Computed values

formula  method  remark  d(Al_ads–Rh_surf), shortest [Å]  d(Cl_ads–Rh_surf), shortest [Å]  maximum Al-Cl bond length within the adsorbate [Å]
AlCl2 adsorbed on the Rh (100) facet  rev-vdW-DF2  some starts fell apart, so it may be short-lived  2.56  2.41  2.31